DFT results

Q: What does DFT (LDA) give for the (100) facet of Ge1 Hf1 O4 in Cmmm (12.9 Å thin film)?
A: The ⟨d_NN⟩ is 1.891 angstrom, the film thickness (nucleus to nucleus) is 12.51 angstrom and the minimum nearest-neighbour distance is 1.776 angstrom.

Q: What does DFT-PBEsol give for the (111) facet of Co3 Pt1 in Pm-3m (6.2 Å thin film)?
A: The ⟨d_NN⟩ is 2.478 angstrom, the film thickness (nucleus to nucleus) is 4.186 angstrom and the minimum nearest-neighbour distance is 2.448 angstrom.

Task: estimate the DFT-PBEsol result for the (0001) facet of ilmenite-type LiNbO3 (18.9 Å thin film).
Answer: ⟨d_NN⟩ 1.924 angstrom, film thickness (nucleus to nucleus) 17.14 angstrom and minimum nearest-neighbour distance 1.880 angstrom

Q: What does DFT-PBEsol give for the (10-10) facet of wurtzite GaN (11.0 Å thin film)?
A: The ⟨d_NN⟩ is 1.892 angstrom, the film thickness (nucleus to nucleus) is 9.148 angstrom and the minimum nearest-neighbour distance is 1.812 angstrom.

Task: estimate the r2SCAN+D3(BJ) result for a two-dimensional (2D) nanosheet of S2 Se2 Sn1 Ta1 in Pm (2-layer).
Answer: ⟨d_NN⟩ 2.523 angstrom, thickness between the outermost atoms 8.964 angstrom and mean interlayer d-spacing 5.991 angstrom

Q: What does DFT-PBE give for the (11-20) facet of As2 Ga4 In1 P3 in R3m (8.0 Å thin film)?
A: The ⟨d_NN⟩ is 2.412 angstrom, the film thickness (nucleus to nucleus) is 7.260 angstrom and the minimum nearest-neighbour distance is 2.349 angstrom.

Task: estimate the DFT-PBE result for the (10-10) surface of MgAl in R-3m (3.5 Å film).
Answer: ⟨d_NN⟩ 2.858 angstrom, film thickness (nucleus to nucleus) 2.630 angstrom and minimum nearest-neighbour distance 2.838 angstrom

Q: What does DFT (LDA) give for the (010) facet of As3 Ga2 In1 in Imm2 (18.3 Å thin film)?
A: The ⟨d_NN⟩ is 2.456 angstrom, the film thickness (nucleus to nucleus) is 16.95 angstrom and the minimum nearest-neighbour distance is 2.413 angstrom.

Task: estimate the DFT-PBEsol result for the (001) facet of fcc Cu (7.1 Å thin film).
Answer: ⟨d_NN⟩ 2.498 angstrom, film thickness (nucleus to nucleus) 5.294 angstrom and minimum nearest-neighbour distance 2.498 angstrom

Q: What does DFT-r2SCAN give for the (010) facet of Ge2 N4 Si1 in P21/m (7.6 Å thin film)?
A: The ⟨d_NN⟩ is 1.735 angstrom, the film thickness (nucleus to nucleus) is 6.636 angstrom and the minimum nearest-neighbour distance is 1.612 angstrom.

Task: estimate the DFT-PBE result for the (110) facet of B1 Co1 Ni1 in Fmmm (5.4 Å thin film).
Answer: ⟨d_NN⟩ 2.032 angstrom, film thickness (nucleus to nucleus) 4.691 angstrom and minimum nearest-neighbour distance 1.986 angstrom

Q: What does DFT-PBEsol give for a (110) thin film of Al1 N1 (approximately 11 Å thick, with In on the outermost Al sites)?
A: The ⟨d_NN⟩ is 1.908 angstrom, the thickness between the outermost atoms is 9.703 angstrom and the nearest-neighbor distance between a substituted site and the rest of the film is 2.053 angstrom.